Computed values

formula, system, method, remark, shortest bond from adsorbate Br to surface Mo [Å]
atomic bromine adsorbed on molybdenum (110) with iodine preadsorbed at 5.3 atoms/nm², simulation cell of 1.12 nm² in the surface plane, rev-vdW-DF2, "the layer rearranges into a higher form than its reference, and a lower one may exist", 2.56